Computed values

compound & space group & system & theory & remark & result \\
\hline
In₅Ga₂P₄As₃ & No. 160 & (11-20) biaxial strain, ε = +3% & DFT-PBE & - & lattice parameter c 74.37 Å; D_calc 4.617 g/cc; ⟨d_NN⟩ 2.577 Å; min. Ga–1NN distance 2.519 Å; longest Ga–neighbour distance in the first coordination sphere 2.604 Å; (11-20) out-of-plane strain -1.741 % \\
InGa₂N₃ & No. 8 & (100) biaxial strain, ε = -1% & DFT-PBE & - & a-axis length 5.795 Å; b-axis lattice constant 9.915 Å; lattice parameter c 5.724 Å; D_calc 6.332 g/cc; ⟨d_NN⟩ 1.987 Å; min. Ga–1NN distance 1.930 Å \\
NbRu & Cmmm & - & PBE+rVV10L & - & density of states within about 0.2 eV of the Fermi energy 1.215 states/eV per atom; mean carrier speed at the Fermi energy 4.500 10⁵ m/s \\
Mo₂S₃Se & No. 11 & (001) biaxial strain, ε = +2.4% & GFN1-xTB (tight binding) & doubtful: it relaxed to a cell whose proportions differ from the given one's by over 8% & volume per atom 19.3 Å^3/atom \\
LuTa₃O₉ & No. 11 & - & DFT (r2SCAN) & doubtful & reciprocal of the direction-averaged inverse hole effective mass 1.192 mₑ \\
IrV₂RuO₆ & No. 146 & - & DFT (LDA) & - & magnetic moment per atom 0.30 μ_B/atom \\
Rh₃Co₃Al₂ & No. 187 & - & DFT-PBEsol & doubtful & magnetic moment per atom 0.67 μ_B/atom \\
SnSiO₄ & No. 109 & - & DFT-PBE & doubtful & lowest zone-center optical phonon frequency (negative if imaginary) -146.0 1/cm \\
TiWSn₆ & No. 12 & - & DFT (LDA) & - & magnetic moment per atom 0.00 μ_B/atom \\
B20 CoSi & P213 & - & DFT-PBEsol & - & volume per atom 10.6 Å^3/atom \\
Cd₂SeTe & No. 166 & - & DFT-PBEsol & - & volume per atom 24.7 Å^3/atom \\
ferroelectric orthorhombic hafnia & - & +1.5% [100]/[010] shear strain & DFT-PBEsol & - & ⟨d_NN⟩ 2.061 Å; min. O–1NN distance 2.028 Å; longest O–neighbour distance in the first coordination sphere 2.235 Å \\
PdPt₂Co₃O₆ & No. 12 & (001) biaxial strain, ε = +2.4% & DFT-PBE & - & density of states within about 0.4 eV of the Fermi energy 0.279 states/eV per atom \\
MgSnSeTe & No. 187 & pressurized to 1 GPa & r²SCAN+rVV10 & - & computed band gap E_g 0.00 eV \\
CdZn₃Te₄ & No. 215 & - & DFT-PBE & - & volume per atom 31.3 Å^3/atom \\
magnesium bromide (MgBr₂) & - & 2D slab & DFT (r2SCAN) & - & IP 7.77 eV \\